Compound & Case & Theory & Remark & Result \\
\hline
ordinary near-interface As–As bond in Al$_{2}$O$_{3}$/GaAs(001) (As-terminated substrate) & 1.5 Å into the GaAs from interface 2, the lower As-terminated (001) face of GaAs against Al2O3, total charge 0, reaction: among the atoms of As-As + H2, a step that breaks As-As, As-H, As-H, O-Al and Al-H and forms As-H, As-H and As-H & RPBE & one path at one site in one model; a more direct path may be much lower; more than one step, with one saddle converged; r2SCAN's zero-point terms may not suit the hybrids; not checked against measurements & transition-state energy relative to the isolated neutral site and gas-phase H$_{2}$ 1.41 eV \\
O vacancy near the interface of a HfO$_{2}$ and SiO$_{2}$ bilayer on Si(110), HfO$_{2}$ outermost & 0.4 Å into the amorphous SiO2 from interface 3, the second interface of SiO2 with HfO2, total charge 0, reaction: Si-Si + H2 → Si-H + H-Si & HISS & one path at one site in one model; not checked against measurements & transition-state energy relative to the isolated neutral site and gas-phase H$_{2}$ 2.82 eV; final-state energy on the reaction path, measured from the unreacted neutral site and isolated H$_{2}$ 0.02 eV \\
non-defective Hf–O linkage near the a-HfO$_{2}$/a-SiO$_{2}$ heterointerface (model 2) & 0.9 Å into the amorphous HfO2 from interface 1, total charge 0, reaction: among the atoms of Hf-O + H2, a step that breaks Hf-O and H-H and forms Hf-O, Hf-H, Hf-O and O-H & r²SCAN & one path at one site in one model; a more direct path may be much lower; may include a change elsewhere in the stack; not checked against measurements & transition-state energy relative to the isolated neutral site and gas-phase H$_{2}$ 1.86 eV \\